{"compound": "orthorhombic GaCl₂F", "space_group": "Ama2, #40", "method": "r²SCAN+rVV10", "volume per atom [Å³/atom]": 28.5}
{"compound": "tetragonal Al₂LiKSi₂", "space_group": "P4/nmm, #129", "method": "DFT-r2SCAN", "density [g/cm³]": 2.02, "decomposition energy ΔEd (compound minus competing phases) [meV per atom]": 54, "cohesion energy [eV per atom]": 3.31, "D(EF) [per eV per atom]": 0.11}
{"compound": "(001) monoclinic CuGeAsTe surface", "space_group": "P2/m, #10", "method": "the study of adsorption in HSE06+D4 (starting from r²SCAN+rVV10's structures)", "ΔE_ads(COOH) at the HSE06-D4 level [eV]": -1.32, "ΔE_ads(HCOO) at the HSE06-D4 level [eV]": -0.69, "E_ads(COOH) − E_ads(HCOO) (HSE06+D4) [eV]": -0.63}
{"compound": "monoclinic V₇O₈", "space_group": "Cm, #8", "method": "r²SCAN+U", "density [g/cm³]": 5.23, "decomposition energy ΔEd (compound minus competing phases) [meV per atom]": 25, "D(EF) [per eV per atom]": 0.31}
{"compound": "tetragonal Al₂GaIr₄NaGe", "space_group": "P4/nmm, #129", "method": "r²SCAN+rVV10", "volume per atom [Å³/atom]": 15.4}
{"compound": "hexagonal NbNaTe₂", "space_group": "P6̄m2, #187", "method": "DFT-HSE06", "theoretical direct gap Eg^dir [eV]": 1.18, "theoretical band gap including spin-orbit coupling [eV]": 0.55}
{"compound": "orthorhombic MgCs₂GeCl₆", "space_group": "Amm2, #38", "method": "DFT-HSE06", "theoretical E_gap [eV]": 3.10}
{"compound": "AlF", "space_group": "F-43m", "method": "DFT-r2SCAN", "formation energy per atom [eV per atom]": -0.96}